{"compound": "Zr6MnTe2", "space_group": "P-62m", "method": "r2SCAN", "average Bader charge of Zr [e]": 0.87, "average Bader charge of Mn [e]": -1.84, "average Bader charge of Te [e]": -1.70}
{"compound": "tetragonal CoAgSrF6", "space_group": "P42nm, #102", "method": "HSE06", "magnitude of the largest Co magnetic moment within atomic spheres [μ_B]": 3.19, "magnitude of the largest F magnetic moment within atomic spheres [μ_B]": 0.13}
{"compound": "monoclinic AlZn8Cu2", "space_group": "C2/m, #12", "method": "r2SCAN", "ρ × λ (worst axis) [×10⁻¹⁶ Ω m²]": 13.8}
{"compound": "La3Ag2Ga4", "space_group": "C2/m", "method": "r2SCAN", "bulk modulus [GPa]": 65}
{"compound": "rhombohedral DyLiSe2", "space_group": "R-3m, #166", "method": "r2SCAN", "elastic stiffness constant C11 [GPa]": 102, "elastic stiffness constant C12 [GPa]": 27.5, "elastic stiffness constant C13 [GPa]": 20.4, "elastic stiffness constant C33 [GPa]": 69.7, "elastic stiffness constant C44 [GPa]": 19.1, "elastic stiffness constant C14 [GPa]": -3.3}
{"compound": "monoclinic VO5I", "space_group": "Cc, #9", "method": "r2SCAN", "r2SCAN gap without SOC [eV]": 2.20}
{"compound": "InGa2AlO6", "space_group": "C2/c", "method": "r²SCAN shifted to the HSE06 gap", "RI at 589 nm (along a)": 1.85, "refractive index along the b axis at 589 nm": 1.88, "index of refraction at 589 nm for light polarized perpendicular to the ab-plane": 1.89}
{"compound": "SrPd4O8", "space_group": "R-3m", "method": "HSE06", "calculated Eg^dir [eV]": 1.52}
{"compound": "tetragonal SnAl3Au4La2", "space_group": "P-4m2, #115", "method": "r2SCAN", "ρ × λ (worst axis) [×10⁻¹⁶ Ω m²]": 19.0}
{"compound": "monoclinic Mg7Pr4Ge6", "space_group": "C2/m, #12", "method": "r2SCAN", "nearest-neighbour Mg–Ge distance [Å]": 2.61, "nearest-neighbour Pr–Ge distance [Å]": 3.12}
{"compound": "monoclinic URb2Br2Cl4", "space_group": "C2/m, #12", "method": "r²SCAN+U", "calculated Eg^dir [eV]": 1.92, "calculated electronic band gap Eg with SOC included [eV]": 1.65}
{"compound": "Bi4Te3S3", "space_group": "R3m", "method": "r²SCAN+rVV10", "elastic stiffness constant C11 [GPa]": 83.9, "elastic stiffness constant C12 [GPa]": 22.6, "elastic stiffness constant C13 [GPa]": 18.6, "elastic stiffness constant C33 [GPa]": 34.0, "elastic stiffness constant C44 [GPa]": 16.4, "elastic stiffness constant C14 [GPa]": 8.3}